monoclinic GaAlO3(100) slab (C2/m), 5.8-Å-thick slab / HSE06@PBE / EA: 3.0 eV
BiSbSeTe2, freestanding sheet / HSE06 hybrid DFT / EA: 4.3 eV
cubic Ag2O (Pn-3m), (111) surface, 8.3 Å film / DFT (PBE) / ionization energy: 5.1 eV
Mg-Al compound MgAl (Fd-3m), (001) facet, 6.4-Å-thick slab / DFT (PBEsol) / ⟨dNN⟩: 2.873 angstrom / vertical distance between the film's topmost and bottommost nuclei: 4.425 angstrom / minimum interatomic distance: 2.785 angstrom
tantalum niobium vanadium nitride (TaNbVN3) (Amm2), neutral vanadium-on-Ta antisite, 30-site supercell / DFT (PBE) / average nearest-neighbor outward relaxation at the defect site: -0.024 angstrom / greatest distance moved by any host atom: 0.043 angstrom
hR6-CaSi2, neutral Si monovacancy (site 1 of 2), 24-site supercell / DFT-LDA / density of states N(E) averaged over approximately EF ± 0.4 eV: 0.260 states/eV per atom
Pt-Au compound Pt3Au (C2/c) / DFT (PBEsol) / density of states N(E) averaged over approximately EF ± 0.2 eV: 1.236 states/eV per atom
LiNiO6I (P312), (11-20) surface, 9.9 Å film / DFT (PBE) / EA: 7.3 eV
wurtzite MgO (P63mc), (11-20) surface, 5.0 Å film / DFT (PBE) / calculated Eg (direct): 2.719 eV [measured: bulk MgO (cubic, Fm-3m): band gap 7.5 eV]
tantalum oxide (Ta2O5) (Cmmm), (010) facet, 19.5-Å-thick slab / BLYP / EA: 4.2 eV [measured: Ta2O5 (phase not stated): electron affinity 3.3 eV]
titanium aluminum thallium nitride (Ti6AlTlN2) (Fm-3m), neutral Al monovacancy, 40-site supercell / DFT (PBE) (remark: doubtful: the average over energy may be far from the value at the Fermi level itself, and can even change the other way) / density of states N(E) averaged over approximately EF ± 0.4 eV: 0.951 states/eV per atom
β-Ga2O3(110) slab (C2/m), 6.0-Å-thick slab / DFT (PBEsol) (remark: doubtful: the cells may differ in a second way, such as a distortion that only some of them made, so their differences needn't come from the stated change) / EA: 5.1 eV [measured: Ga2O3 (C2/m): electron affinity 4 eV (approximate)]